ZnMgO2 [Cmmm]
functional: PBE
remark: without LO-TO splitting
maximum zone-center phonon frequency (no LO-TO splitting): 570 cm-1